DFT results

wurtzite AlN alloyed with Sc at 50% of the cation sites, (0001) film at -2% biaxial strain, one quasi-random Al24Sc24N48 cell; r2SCAN+rVV10 (remark: not checked against measurements); low-frequency dielectric constant for E ⊥ c, clamped cell: 9.98; static dielectric tensor component ε_33 at fixed strain: 14.43
Si-N bond breaking in silicon nitride (modeled by the cluster Si(NH2)3-NH2) by an aqueous F⁻/NH4⁺ etchant, 3 further explicit waters, etchant at 1 mol/L, its parts already together, associative path; LC-ωPBE-D3(BJ)/SMD//B3LYP-D4 (remark: this method missed its lab check; ωB97M-V's Si-N barriers are far below those from measured etch rates); Δ‡G at 25 °C (greatest increase from the reactants or any preceding local minimum): 41.2 kJ mol⁻¹; base-10 logarithm of the per-bond Eyring rate in s⁻¹ at 25 °C and a pre-associated etchant concentration of 1 mol L⁻¹: 5.6
gaseous CFCl2I, name: dichlorofluoroiodomethane; ωB97X-D3(BJ); ZPE: 0.289 eV; lowest normal-mode frequency (harmonic): 182 cm⁻¹; harmonic wavenumber of the highest-frequency mode: 1103 cm⁻¹
diplatinum silicide (I4/mmm), (100)-oriented surface, 15.8 Å slab, relaxed in the 1×1 cell, cut between atomic planes 1.97 Å apart, with Pt and Si outermost on both sides, for the Si atom 1.95 Å below the outermost atom; r²SCAN; out-of-plane displacement Δz from the bulk site (positive outward): 0.10 angstrom; lateral displacement relative to the bulk-terminated position: 0.00 angstrom; Bader charge: 1.60 e; d_min(Si-Pt): 2.436 angstrom
the aqueous oxidation of the Ge-Sn bond of GeH3-SnH3 (a cluster model of GeSn) by peracetic acid, 3 further explicit waters, etchant at 1 mol/L, one-step oxidation; ωB97M-V/SMD//B3LYP-D4 (remark: this method missed its lab check; B3LYP-D4 and ωB97M-V disagree, so the saddle may be misplaced; probably too high, as this functional overestimates saddles with a long O-O bond); Δ‡G at 25 °C (greatest increase from the reactants or any preceding local minimum): 139.0 kJ mol⁻¹; base-10 logarithm of the per-bond Eyring rate in s⁻¹ at 25 °C and an etchant concentration of 1 mol L⁻¹: -11.6; log_10 of the second-order transition-state theory rate constant per bond in M⁻¹ s⁻¹ (25 °C, dilute limit): -11.6
1L MoS2, adsorbed fluorine at an areal density of 11.5 atoms/nm², reaction 1/2 F2(g) → F(surface), 1.40 nm² cell; RPBE//r2SCAN+rVV10 (remark: not checked against measurements; a rebuilt layer, which a real surface needn't reach; its electronic state is in doubt); average reaction energy from zero to this coverage: -1.73 eV; average ΔE of reaction over the coverage range from 5.7 per nm² to the present coverage: -1.80 eV
AlN(10-10), with one OH on each top Al and one H on each top N, after replacing 4.3 OH per nm² by F, reaction OH(surface) + HF(g) → F(surface) + H2O(g), 0.93 nm² cell; r2SCAN+rVV10 (remark: not checked against measurements; the starting surface has a lower form); average reaction energy from zero to this coverage: -0.46 eV; average ΔE of reaction over the coverage range from 2.2 per nm² to the present coverage: -0.46 eV
a-Al2O3 (OH coverage 7.2 nm⁻²) after O-H(surf) + Ru(PhEt)(Et-chd)(g) → O-Ru(PhEt)(Et-chd·H)(surf), H2 adsorbed, 1.11 nm² cell; r2SCAN+rVV10 (remark: one patch of a glass that a learned potential made; the slab has a lower form); adsorption-induced dipole moment per cell, positive if its positive end points away from the surface: 0.00 e Å; zero-point energy (ZPE) contribution to the adsorption energy: 0.05 eV; adsorption entropy ΔS_ads at 250 °C and 1 bar, harmonic approximation: -73 J/(mol K)